amorphous InGaZnO₄ cooled from the melt at 270 K/ps, In atom (with a share of the trapped electrons; neighbours O at 2.08, 2.11 and 2.21 Å; nearest metal Ga at 2.74 Å; 1.24 Å from the defect) at an O vacancy (charge 0; the missing O was bonded to 1 In, 2 Ga and 1 Zn; nearest metals In at 1.2 Å, Ga at 1.7 Å, Ga at 2.3 Å, Zn at 2.6 Å and In at 3.6 Å) | HSE06 on r²SCAN geometries (remark: such values missed their lab check, which had only other elements; a learned potential made the glass) | C_Q(¹¹⁵In): 333 MHz | EFG asymmetry parameter η: 0.47